With rev-vdW-DF2, we obtain for the (11-20) surface of SnGe4Si (P3m1) (8.3 Å film, hydrogen-capped) an ionization energy of 4.7 eV.